When monoclinic BaSn(AsO₄)₂ [C2/m] is calculated with r2SCAN shifted to the HSE06 gap, the zero-frequency electronic refractive index is 1.73, the high-frequency dielectric constant ε∞ is 2.99, the n(589 nm) is 1.75, the long-wavelength refractive-index anisotropy is 0.058, the birefringence value (Δn) at λ = 589 nm is 0.060 and the Abbe number Vd is 49.

We ran r2SCAN+U shifted to the HSE06 gap on triclinic AgNi₂TeO₆ [P1] and found that its zero-frequency electronic refractive index is 2.53, its high-frequency dielectric constant ε∞ is 6.43, its n(589 nm) is 3.00, its long-wavelength refractive-index anisotropy is 0.532, its birefringence value (Δn) at λ = 589 nm is 1.757 and its direct-transition absorption onset at α = 1 × 10⁴ cm⁻¹ is 1.45 eV.